crystal & space group & system & functional & surface energy [J/m²] \\
\hline
scandium zirconium nitride Sc$_{5}$ZrN$_{4}$ & P2/m & (001) surface plane & r2SCAN+rVV10 & 1.73 \\
palladium hafnium zirconium oxide PdHf$_{4}$Zr$_{3}$O$_{16}$ & P1 & (001) surface plane & r²SCAN & 1.47 \\
aluminum molybdenum oxide Al$_{4}$Mo$_{2}$O$_{9}$ & P-3c1 & (0001) surface plane & r2SCAN+U & 1.92 \\
niobium germanide Nb$_{5}$Ge$_{3}$ & I4/mcm & (112) surface plane & r²SCAN & 2.05 \\
B$_{4}$As$_{3}$S$_{4}$(10-13) & P-3 & - & r2SCAN+rVV10 & 0.89 \\
Cs$_{12}$(HF)(SH)$_{6}$(SeH)$_{4}$Te(10-1) & Pm & a different cut & r2SCAN+rVV10 & 0.24 \\
CdZnTe2 & I-42d & (110) surface & r²SCAN & 0.29 \\
YAgTe2 & P-421m & (100) surface & r²SCAN & 0.45 \\
samarium technetium silicide SmTc$_{2}$Si$_{2}$ & I4/mmm & (116) surface plane & r²SCAN & 1.79 \\
CdAl$_{2}$GeAs$_{4}$(101) & P-42m & - & r²SCAN & 0.69 \\
sodium magnesium rhodium fluoride Na$_{15}$MgRh$_{8}$F$_{48}$ & P312 & (10-11) surface plane & r²SCAN & 0.36 \\
(C$_{16}$H$_{17}$ONSe)(C$_{16}$H$_{17}$O$_{2}$N) & P1 & (110) surface plane & r2SCAN+D4 & 0.10 \\
copper molybdenum oxide Cu$_{2}$MoO$_{4}$ & Fddd & (110) surface plane & r²SCAN & 0.30 \\
PbMo2O5(SeO3)2 & P-1 & (100) surface & r2SCAN+rVV10 & 0.18 \\
Ge$_{3}$Te$_{2}$Se(10-10) & P-3m1 & - & r2SCAN+rVV10 & 0.40 \\
ScPt7 & Fm-3m & (211) surface & r²SCAN & 1.92 \\